Calculated properties

formula; symmetry; system; functional; remark; result
La3As2S(10-10) surface; P-3m1, No. 164; 11.1 Å film; optPBE-vdW; doubtful: it includes the strain energy of another functional's geometry; surface energy 1.59 J/m2
MgAlInSnO6; R3; -; DD-r2SCANH; -; computed band gap 5.47 eV